GGA-PBEsol run on Ir2Cu (space group P2/m) finished: average of the 12 shortest interatomic distances from the Ir site = 2.668 Å
r2SCAN meta-GGA run on Ir2Ni (space group C2/m, no. 12) finished: average of the 12 shortest interatomic distances from the Ir site = 2.658 Å